Simulation summary

With r2SCAN+rVV10, we obtain for rhombohedral NaPrTe₂ in R3̄m a theoretical density of 5.22 g/cc and an E_hull (compound itself excluded from the hull) of -68 meV/atom.
With derived from HSE06, and from the study of self-trapping (r2SCAN+rVV10, with the carrier's self-interaction removed), with any spin-orbit correction, we obtain for triclinic Ca₅YWO₅NF₆ in P1 a calculated conduction band minimum relative to the small hole polaron level, with any spin-orbit correction to Eg of 2.37 eV.